Computed values

At the BEEF-vdW level, cubic RuTi3(110) surface (space group Fm-3m) (8.8 Å thick) shows an electronic density of states near the Fermi level (within about 0.2 eV) of 1.472 states/eV per atom, a spin polarization P close to the Fermi level of -6.61 % and a max. atomic spin moment ms of 0.967 Bohr magnetons.
According to r²SCAN, trigonal AlCo4W(10-10) surface (space group P-3m1) (12.0 Å thick) has an electronic density of states near the Fermi level (within about 0.2 eV) of 0.834 states/eV per atom, a spin polarization P close to the Fermi level of -35.77 % and a max. atomic spin moment ms of 1.975 Bohr magnetons.
At the PBEsol level, a (110) thin film of GaSc3O (thickness t ≈ 13 Å (ordered-cell indices), In substitution at the outermost Sc sites) shows an electronic density of states near the Fermi level (within about 0.2 eV) of 0.576 states/eV per atom.
According to r²SCAN+rVV10, a free-standing 2D crystal of rhombohedral TcNa2I6 (space group R-3) (2 layers thick) has an electronic density of states near the Fermi level (within about 0.2 eV) of 1.109 states/eV per atom.
At the r²SCAN level, orthorhombic CuY2Te(110) surface (space group Cmcm) (7.9 Å thick) shows an electronic density of states near the Fermi level (within about 0.2 eV) of 0.974 states/eV per atom.
According to LDA, hexagonal ZnHf2C(10-10) surface (space group P6_3/mmc) (5.6 Å thick) has an electronic density of states near the Fermi level (within about 0.2 eV) of 0.823 states/eV per atom.
At the HSE06 level, monoclinic Y6C2N(010) surface (space group C2/m) (3.5 Å thick) shows an electronic density of states near the Fermi level (within about 0.2 eV) of 0.660 states/eV per atom.
According to PBEsol, tetragonal CrTi4Ge3(101) surface (space group I4/mcm) (4.4 Å thick) has an electronic density of states near the Fermi level (within about 0.2 eV) of 1.171 states/eV per atom.
According to r²SCAN+SOC, tetragonal ZnCu2Au(100) surface (space group I4/mmm) (5.6 Å thick) has an electronic density of states near the Fermi level (within about 0.2 eV) of 0.314 states/eV per atom.
According to PBEsol, hexagonal AlAg2Ba(10-10) surface (space group P6_3/mmc) (11.9 Å thick) has an electronic density of states near the Fermi level (within about 0.2 eV) of 0.665 states/eV per atom.
According to r²SCAN+rVV10, BaMnPF (space group P4/nmm) has an electronic density of states near the Fermi level (within about 0.2 eV) of 0.335 states/eV per atom, a spin polarization P close to the Fermi level of -51.03 % and a max. atomic spin moment ms of 4.275 Bohr magnetons.
According to optB88-vdW, tetragonal RuMo2V3(101) surface (space group P4/mmm) (11.4 Å thick) has an electronic density of states near the Fermi level (within about 0.2 eV) of 0.823 states/eV per atom.
At the SG4 level, a free-standing 2D crystal of monoclinic Nb2HfSe6 (space group C2/m) (1-layer slab) shows an electronic density of states near the Fermi level (within about 0.2 eV) of 0.612 states/eV per atom.
At the r²SCAN level, tetragonal Ga4Ti2La(100) surface (space group I4/mmm) (3.4 Å thick) shows an electronic density of states near the Fermi level (within about 0.2 eV) of 1.512 states/eV per atom.
At the LDA level, CaZn2Sb2 (space group Amm2) shows an electronic density of states near the Fermi level (within about 0.2 eV) of 0.104 states/eV per atom.
At the r²SCAN level, tetragonal Ga2Ni2Sr(100) surface (space group P4/nmm) (4.2 Å thick) (remark: doubtful) shows an electronic density of states near the Fermi level (within about 0.2 eV) of 0.440 states/eV per atom.
At the r²SCAN level, tetragonal Hf4C3N(110) surface (space group P4/mmm) (6.9 Å thick) shows an electronic density of states near the Fermi level (within about 0.2 eV) of 0.171 states/eV per atom.
According to r²SCAN, tetragonal Pt2CoHf(100) surface (space group I4/mmm) (7.8 Å thick) has an electronic density of states near the Fermi level (within about 0.2 eV) of 0.651 states/eV per atom, a spin polarization P close to the Fermi level of -18.32 % and a max. atomic spin moment ms of 2.054 Bohr magnetons.
At the HSE06 level, the (10-10) surface of ScRuIn (space group P-62m) (17.5 Å film) shows an electronic density of states near the Fermi level (within about 0.2 eV) of 0.505 states/eV per atom.
According to PBEsol, hexagonal Ir2B3(10-10) surface (space group P6_3/mmc) (10.7 Å thick) has an electronic density of states near the Fermi level (within about 0.2 eV) of 0.253 states/eV per atom.
At the PBEsol level, a (100) thin film of ZnAgHf (thickness t ≈ 8 Å (ordered-cell indices), Au substitution at the outermost Ag sites) shows an electronic density of states near the Fermi level (within about 0.2 eV) of 0.843 states/eV per atom.
At the HSE06 level, a (0001) thin film of Co2Si3 (slab thickness of about 9 Å) shows an electronic density of states near the Fermi level (within about 0.2 eV) of 0.419 states/eV per atom.
According to HSE06, the (10-10) surface of Ti2Co3Si (space group P63/mmc) (4.1 Å film) has an electronic density of states near the Fermi level (within about 0.2 eV) of 0.522 states/eV per atom.
At the vdW-DF-C09 level, tetragonal IrRuLaP2(100) surface (space group P4/nmm) (4.2 Å thick) (remark: doubtful) shows an electronic density of states near the Fermi level (within about 0.2 eV) of 0.733 states/eV per atom.
At the PBEsol level, monoclinic VSc2C2 (space group C2/c) shows an electronic density of states near the Fermi level (within about 0.2 eV) of 0.564 states/eV per atom, a Hill shear modulus of 103.4 GPa, a modulus of elasticity (Hill average) of 249.8 GPa, a Poisson's ratio from the Hill-averaged bulk and shear moduli of 0.207, a polycrystalline longitudinal elastic wave velocity vl of 8.228 km s⁻¹ and a transverse elastic wave velocity in the polycrystal of 4.998 km s⁻¹.
According to r²SCAN, orthorhombic Zr6C2O(010) surface (space group Pnnm) (11.3 Å thick) has an electronic density of states near the Fermi level (within about 0.2 eV) of 0.782 states/eV per atom.
At the PBEsol level, the (001) surface of Pt5PdCu6 (space group P2/m) (19.5 Å film) shows an electronic density of states near the Fermi level (within about 0.2 eV) of 1.009 states/eV per atom.
At the AM05 level, tetragonal ZnPtRhTi(100) surface (space group I-4m2) (4.0 Å thick) shows an electronic density of states near the Fermi level (within about 0.2 eV) of 0.681 states/eV per atom.
According to OFR2, Mg2PtSn (space group P63/mmc) has an electronic density of states near the Fermi level (within about 0.2 eV) of 0.205 states/eV per atom.
According to PBEsol, hexagonal CuTi6Te2(10-10) surface (space group P-62m) (18.3 Å thick) has an electronic density of states near the Fermi level (within about 0.2 eV) of 1.212 states/eV per atom.
At the HSE06 level, a (0001) film of Ca2Mg4Zn (about 15 Å thick (on the ordered crystal's own axes), with Ag for the outermost Mg) (remark: doubtful) shows an electronic density of states near the Fermi level (within about 0.2 eV) of 0.488 states/eV per atom.
According to PBEsol, a (110) thin film of Al2FeMn (thickness ~8 Å, Ti replacing the outermost Al atoms) has an electronic density of states near the Fermi level (within about 0.2 eV) of 1.084 states/eV per atom, a spin polarization P close to the Fermi level of -29.33 % and a max. atomic spin moment ms of 2.420 Bohr magnetons.